First-principles data

We ran hybrid DFT (HSE06) on C3H5ClCu2N4S in C2/c and found that its calculated E_g (direct) is 3.75 eV and its calculated band gap with SOC is 3.71 eV.

When BeCN2 in I-4m2 is calculated with hybrid DFT (HSE06), the calculated E_g (direct) is 5.51 eV and the calculated band gap with SOC is 5.00 eV.

We ran hybrid DFT (HSE06) on Au2KCsTe2 in P-3m1 and found that its calculated E_g (direct) is 0.07 eV and its calculated band gap with SOC is 0.00 eV.

When Sc2MnNiO6 in P21/c is calculated with GW (G0W0 from r²SCAN), the calculated E_g (direct) is 2.99 eV, the calculated band gap with SOC is 2.82 eV, the energy separation between the spin-up and spin-down valence band maxima is 0.21 eV, the separation of the spin-resolved conduction band edges E_c↑ and E_c↓ is 0.05 eV, the quasiparticle residue at the top of the valence band is 0.71 and the quasiparticle residue at the bottom of the conduction band is 0.71.

We ran hybrid DFT (HSE06) on Rb2CuCr4O14·2H2O in P-1 and found that its calculated E_g (direct) is 3.88 eV.

When Mo2RhCsO8 in P-3m1 is calculated with hybrid DFT (HSE06), the calculated E_g (direct) is 3.62 eV and the calculated band gap with SOC is 3.43 eV.

When LiBaYS3 in Cmcm is calculated with hybrid DFT (HSE06), the calculated E_g (direct) is 2.94 eV and the calculated band gap with SOC is 2.74 eV.

When C2H12N6O8S2Zn in I-42d is calculated with r²SCAN+rVV10, the calculated E_g (direct) is 5.36 eV.

When CdSrOSe in P63mc is calculated with hybrid DFT (HSE06), the calculated E_g (direct) is 2.45 eV, the calculated band gap with SOC is 2.32 eV and the calculated E_g^dir (with SOC) is 2.32 eV.

When calcium selenite (CaSeO3) in P21/c is calculated with hybrid DFT (HSE06), the calculated E_g (direct) is 6.08 eV and the calculated band gap with SOC is 5.81 eV.

When Na2SiN2 in Ibam is calculated with hybrid DFT (HSE06), the calculated E_g (direct) is 3.91 eV and the calculated band gap with SOC is 3.58 eV.

We ran GW (G0W0 from r²SCAN) on YCa2SbO6 in R-3 and found that its calculated E_g (direct) is 6.81 eV, its quasiparticle residue at the top of the valence band is 0.78, its quasiparticle residue at the bottom of the conduction band is 0.84, its calculated band gap with SOC is 6.53 eV and its calculated E_g^dir (with SOC) is 6.81 eV.

When NaKFrSb in P-3m1 is calculated with r²SCAN+rVV10, the calculated E_g (direct) is 0.64 eV, the calculated band gap with SOC is 0.49 eV and the calculated E_g^dir (with SOC) is 0.49 eV.

When TbRbGeBr6 in P312 is calculated with hybrid DFT (HSE06) (remark: 4f levels left out), the calculated E_g (direct) is 4.33 eV.

We ran hybrid DFT (HSE06) on MgYCsSe3 in Cmcm and found that its calculated E_g (direct) is 3.39 eV, its calculated band gap with SOC is 3.19 eV and its calculated E_g^dir (with SOC) is 3.29 eV.

When ZnLuPO in R-3m is calculated with hybrid DFT (HSE06), the calculated E_g (direct) is 1.82 eV and the calculated band gap with SOC is 1.74 eV.

We ran hybrid DFT (HSE06) on BaSrCu2As2 in P-3m1 and found that its calculated E_g (direct) is 0.75 eV, its calculated band gap with SOC is 0.17 eV and its calculated E_g^dir (with SOC) is 0.69 eV.

When Tl3SCl in C2/m is calculated with hybrid DFT (HSE06), the calculated E_g (direct) is 1.50 eV, the calculated band gap with SOC is 0.50 eV and the calculated E_g^dir (with SOC) is 1.30 eV.

When SrMn3P4O14 in P21/c is calculated with hybrid DFT (HSE06), the calculated E_g (direct) is 5.38 eV.

We ran hybrid DFT (HSE06) on Sn2Si2O7 in P-1 and found that its calculated E_g (direct) is 4.06 eV, its calculated band gap with SOC is 4.01 eV and its calculated E_g^dir (with SOC) is 4.06 eV.

When VSrKF6 in P-31c is calculated with hybrid DFT (HSE06), the calculated E_g (direct) is 3.76 eV.

When caesium nitrate (CsNO3) in Pmmn is calculated with hybrid DFT (HSE06), the calculated E_g (direct) is 5.23 eV and the calculated band gap with SOC is 5.23 eV.

When PuMn2CsCl8 in R-3 is calculated with hybrid DFT (HSE06), the calculated E_g (direct) is 3.72 eV.

We ran hybrid DFT (HSE06) on Hg-1223 (Hg1223) and found that its calculated E_g (direct) is 2.23 eV and its calculated band gap with SOC is 1.37 eV.